Calculated properties

1. Zr3TaC4 in Cmmm, (010) surface: r2SCAN surface energy 1.68 J/m²
2. Mg$_{4}$MnTe$_{4}$S in I$\bar{4}$: r²SCAN+rVV10 largest atomic moment 4.39 μB, magnetisation 0.00 T, lead of parallel spins over the best other order -1 meV per magnetic atom
3. BaCrTeO6 in C2: r2SCAN volume 14.8 Å³ per atom
4. TcOsGa$_{2}$AlGe in C2: r2SCAN shear modulus 113 GPa, Young's modulus 284 GPa
5. Cs$_{4}$VSe$_{4}$ in P$\bar{4}$3n, temperature: 300: Boltzmann equation in PET-OMat, on a structure that the potential relaxed and DFT didn't (remark: without scattering by spins) mean lattice thermal conductivity at 300 K by the Boltzmann equation in a learned potential 0.32 W/(m K), lattice thermal conductivity in its best direction at 300 K by the Boltzmann equation in a learned potential 0.32 W/(m K), lattice thermal conductivity in its worst direction at 300 K by the Boltzmann equation in a learned potential 0.32 W/(m K), ratio of the best direction's lattice thermal conductivity to the worst's at 300 K by the Boltzmann equation in a learned potential 1.00, mean lattice thermal conductivity with one isotope of each element at 300 K by the Boltzmann equation in a learned potential 0.34 W/(m K), lattice thermal conductivity along a at 300 K by the Boltzmann equation in a learned potential 0.32 W/(m K)
6. MgCd$_{2}$PI$_{3}$ in Pm: r2SCAN electronic permittivity by r2SCAN 4.79
7. Pt$_{2}$IrTe$_{4}$ in R$\bar{3}$m: r²SCAN+rVV10 density 11.07 g/cm³, energy above competing phases 41 meV/atom, cohesive energy 4.60 eV/atom, states at Fermi level 0.58 per eV per atom
8. MnTaNbO$_{6}$ in P2$_{1}$2$_{1}$2: r²SCAN+U lowest optical vibration at Γ 60 cm⁻¹
9. Be$_{5}$Se$_{4}$S in P$\bar{4}$m2, temperature: 300: Boltzmann equation in r²SCAN+rVV10 mean lattice thermal conductivity in r2SCAN with dispersion forces at 300 K 63.0 W/(m K), mean width of the phonons, as a share of their frequency, at 300 K by the Boltzmann equation in r2SCAN 0.21 %
10. (001) Hg$_{2}$As$_{3}$P surface in P2$_{1}$: r2SCAN surface energy 0.30 J/m²
11. YAuPb in F-43m: r²SCAN+rVV10 energy of formation -0.81 eV per atom
12. (0001) Na$_{2}$Mg$_{2}$N surface in R$\bar{3}$m: r2SCAN surface energy 0.33 J/m²
13. (100) Sr$_{8}$BiSb$_{3}$Se$_{2}$ surface in C2: r²SCAN+rVV10 surface energy 0.62 J/m²
14. Ag2ZnTiTe4 in I-42m, no. 121: HSE06 calculated least direct gap 1.41 eV
15. Ba$_{2}$Mg$_{12}$Ge$_{7}$ in P$\bar{6}$: HSE06 calculated band gap 0.14 eV
16. Sr2AlVO6 in Fm-3m, temperature: 300, grain: 20: Boltzmann equation in PET-MAD, on a structure that the potential relaxed and DFT didn't mean lattice thermal conductivity at 300 K by the Boltzmann equation in a learned potential 9.93 W/(m K), lattice thermal conductivity in its best direction at 300 K by the Boltzmann equation in a learned potential 9.93 W/(m K), lattice thermal conductivity in its worst direction at 300 K by the Boltzmann equation in a learned potential 9.93 W/(m K), ratio of the best direction's lattice thermal conductivity to the worst's at 300 K by the Boltzmann equation in a learned potential 1.00, mean lattice thermal conductivity with one isotope of each element at 300 K by the Boltzmann equation in a learned potential 9.95 W/(m K), mean width of the phonons, as a share of their frequency, at 300 K by the Boltzmann equation in a learned potential 2.35 %
17. Ba2TaNbO6 in Fm-3m: G₀W₀@r²SCAN narrowing of the bands at the Fermi level by G0W0 from r2SCAN 6 %, occupied bandwidth by G0W0 from r2SCAN 1.09 eV, quasiparticle weight Z at the Fermi level by G0W0 from r2SCAN 0.63
18. Ti$_{5}$V$_{4}$Fe$_{15}$Si$_{8}$ in F$\bar{4}$3m, double counting: fixed, bands: r2scan, kelvin: 600: r²SCAN+DMFT at 600 K with a fixed double counting resistivity's change with a tenth of the assumed scattering rate 38 %, paramagnet's electronic thermal conductivity at 600 K by DMFT 4.0 W/(m K)
19. TiNbN$_{2}$ in R$\bar{3}$m: r2SCAN energy of formation -1.54 eV per atom
20. MgPdSn in F$\bar{4}$3m: r2SCAN energy of formation -0.55 eV per atom
21. (023) vanadium monoxide surface in Cmcm: r2SCAN surface energy 1.71 J/m²
22. Ba$_{2}$Sn in Pnma: HSE06 calculated band gap 0.37 eV
23. W$_{2}$Si$_{3}$As$_{3}$TeS$_{3}$ in P$\bar{6}$: r²SCAN+rVV10 volume 22.1 Å³ per atom
24. K$_{14}$TlY$_{10}$Sc$_{5}$S$_{30}$ in C2/m, gap: HSE06, wavelength: 193, period: 100, width: 30, height: 150: r²SCAN with the gap of HSE06, with independent particles film's refractive index n at 193 nm 2.18, film's extinction coefficient k at 193 nm 1.18